Computed values

- a single Zn adatom at a B step (with a triangular microfacet) of Hf(0001): DFT (PBEsol) energy at the step's foot relative to the terrace -0.433 eV